Q: What does r²SCAN give for wurtzite LiF(10-10) surface?
A: The surface energy is 0.57 J/m².
As measured, LiF (phase not stated) has a surface energy of 0.34 J/m² (78 K).

Q: What does r²SCAN give for the (11-1) facet of tin germanide (SnGe) (C2/m)?
A: The surface energy is 0.82 J/m².

Task: estimate the HSE06 result for MgB2C2 (Pnnm).
Answer: calculated band gap 2.20 eV

Q: What does r²SCAN give for cuprite-type Au2O (spin-restricted)?
A: The density is 12.88 g/cm³ and the cohesive energy is 3.17 eV/atom.